At the PBE0-D3(BJ)//ωB97X-D3(BJ) level, the dissociation of GeF2Cl into GeF2 and Cl in the gas phase (remark: not checked against measurements) shows a bond dissociation energy at 0 K of 1.74 eV.

At the ωB97M-V//ωB97X-D3(BJ) level, the gas-phase dissociation GeMe2(NMe2) → GeMe(NMe2) + CH3 (remark: not checked against measurements) shows a bond dissociation energy at 0 K of 1.43 eV.

At the B2GP-PLYP-D3(BJ)//ωB97X-D3(BJ) level, the gas-phase dissociation GeHMe2 → GeMe2 + H (remark: not checked against measurements; a structure keeps a stray imaginary mode) shows a bond dissociation energy at 0 K of 2.25 eV.

At the CCSD(T)//ωB97X-D3(BJ) level, the dissociation of PtOCl2 into PtCl2 and O in the gas phase (remark: not checked against measurements; a ground state's spin is unsure) shows a bond dissociation energy at 0 K of 2.49 eV.

According to PBE0-D3(BJ)//ωB97X-D3(BJ), the gas-phase dissociation HfCl2(NEt2) → HfCl(NEt2) + Cl (remark: not checked against measurements; the spin-orbit correction may lower a closed shell slightly too much) has a bond dissociation energy at 0 K of 5.27 eV.

At the B2GP-PLYP-D3(BJ)//ωB97X-D3(BJ) level, the gas-phase dissociation RhCp(SMe2) → Rh(SMe2) + Cp (remark: not checked against measurements; a ground state's spin is unsure) shows a bond dissociation energy at 0 K of 3.22 eV.

At the B2GP-PLYP-D3(BJ)//ωB97X-D3(BJ) level, the dissociation of CdI2 into CdI and I in the gas phase (remark: not checked against measurements) shows a bond dissociation energy at 0 K of 2.85 eV.

According to ωB97M-V//ωB97X-D3(BJ), the gas-phase dissociation nPrSH → C2H5 + CH2SH (parent molecule: 1-propanethiol) (remark: not checked against measurements) has a bond dissociation energy at 0 K of 3.48 eV.

According to r2SCAN-D4//ωB97X-D3(BJ), the gas-phase dissociation Al(vinyl)3 → Al(vinyl)2 + C2H3 (remark: not checked against measurements) has a bond dissociation energy at 0 K of 3.64 eV.

According to ωB97M-V//ωB97X-D3(BJ), bond breaking in a free NbF molecule to give neutral Nb and F atoms (remark: not checked against measurements) has a bond dissociation energy at 0 K of 5.88 eV.

At the PBE0-D3(BJ)//ωB97X-D3(BJ) level, the gas-phase dissociation AlCl(NMe2)2 → Al(NMe2)2 + Cl (remark: not checked against measurements) shows a bond dissociation energy at 0 K of 5.12 eV.

According to B2GP-PLYP-D3(BJ)//ωB97X-D3(BJ), AlH(SH)(g) dissociating to AlH(g) and SH(g) (remark: not checked against measurements) has a bond dissociation energy at 0 K of 2.64 eV.

At the CCSD(T)//ωB97X-D3(BJ) level, TaO(NH2)(g) dissociating to TaO(g) and NH2(g) (remark: not checked against measurements) shows a bond dissociation energy at 0 K of 4.04 eV.

At the PBE0-D3(BJ)//ωB97X-D3(BJ) level, the gas-phase dissociation SnMeCl2 → SnCl2 + CH3 (remark: not checked against measurements) shows a bond dissociation energy at 0 K of 0.99 eV.

According to B2GP-PLYP-D3(BJ)//ωB97X-D3(BJ), the gas-phase dissociation GeCl3(NEtMe) → GeCl2(NEtMe) + Cl (remark: not checked against measurements) has a bond dissociation energy at 0 K of 3.76 eV.

At the PBE0-D3(BJ)//ωB97X-D3(BJ) level, BF2(NH3)(g) dissociating to BF2(g) and NH3(g) (remark: not checked against measurements) shows a bond dissociation energy at 0 K of 0.85 eV.

According to PBE0-D3(BJ)//ωB97X-D3(BJ), the gas-phase dissociation Mo(CO)5(PH3) → Mo(CO)4(PH3) + CO (remark: not checked against measurements) has a bond dissociation energy at 0 K of 1.77 eV.

According to PBE0-D3(BJ)//ωB97X-D3(BJ), the dissociation of WO2 into WO and O in the gas phase (remark: not checked against measurements; a ground state's spin is unsure) has a bond dissociation energy at 0 K of 6.75 eV.

At the B2GP-PLYP-D3(BJ)//ωB97X-D3(BJ) level, the gas-phase dissociation SnMe3(iPr) → SnMe2(iPr) + CH3 (remark: not checked against measurements) shows a bond dissociation energy at 0 K of 2.91 eV.

At the B2GP-PLYP-D3(BJ)//ωB97X-D3(BJ) level, the gas-phase dissociation In(NEtMe)3 → In(NEtMe)2 + NEtMe (remark: not checked against measurements) shows a bond dissociation energy at 0 K of 2.35 eV.

At the ωB97M-V//ωB97X-D3(BJ) level, the gas-phase dissociation ZrCpF3 → ZrCpF2 + F (remark: not checked against measurements) shows a bond dissociation energy at 0 K of 6.44 eV.

At the ωB97M-V//ωB97X-D3(BJ) level, the dissociation of InCl3 into InCl2 and Cl in the gas phase (remark: not checked against measurements) shows a bond dissociation energy at 0 K of 3.69 eV.

At the r2SCAN-D4//ωB97X-D3(BJ) level, Fe(OAc)2(g) dissociating to Fe(OAc)(g) and OAc(g) (remark: not checked against measurements; a ground state's spin is unsure) shows a bond dissociation energy at 0 K of 4.51 eV.

According to B2GP-PLYP-D3(BJ)//ωB97X-D3(BJ), the gas-phase dissociation FeCpEt(CO) → FeCpEt + CO (remark: not checked against measurements; a ground state's spin is unsure) has a bond dissociation energy at 0 K of 1.53 eV.

At the r2SCAN-D4//ωB97X-D3(BJ) level, the gas-phase dissociation Hdmae → NMe2 + CH2CH2OH (parent molecule: 2-dimethylaminoethanol) (remark: not checked against measurements) shows a bond dissociation energy at 0 K of 2.99 eV.

According to r2SCAN-D4//ωB97X-D3(BJ), the gas-phase dissociation Si(vinyl) → Si + C2H3 (remark: not checked against measurements) has a bond dissociation energy at 0 K of 3.37 eV.

At the CCSD(T)//ωB97X-D3(BJ) level, the separation of gas-phase Mg(SH) into neutral Mg and SH fragments (remark: not checked against measurements) shows a bond dissociation energy at 0 K of 1.97 eV.

At the PBE0-D3(BJ)//ωB97X-D3(BJ) level, the gas-phase dissociation MoCp2Br → MoCp2 + Br (remark: not checked against measurements) shows a bond dissociation energy at 0 K of 2.94 eV.

At the r2SCAN-D4//ωB97X-D3(BJ) level, the gas-phase dissociation BiI → Bi + I (remark: not checked against measurements) shows a bond dissociation energy at 0 K of 2.20 eV.

According to ωB97M-V//ωB97X-D3(BJ), the dissociation of TiOCl into TiCl and O in the gas phase (remark: not checked against measurements; unsure, as CCSD(T) disagrees) has a bond dissociation energy at 0 K of 6.87 eV.

According to r2SCAN-D4//ωB97X-D3(BJ), the gas-phase dissociation Rh(acac)(C2H4) → Rh(acac) + C2H4 (acac: acetylacetonato) (remark: not checked against measurements; a ground state's spin is unsure) has a bond dissociation energy at 0 K of 2.14 eV.

At the PBE0-D3(BJ)//ωB97X-D3(BJ) level, the gas-phase dissociation Si(OMe)3(O2CH) → Si(OMe)3 + O2CH (remark: not checked against measurements) shows a bond dissociation energy at 0 K of 5.21 eV.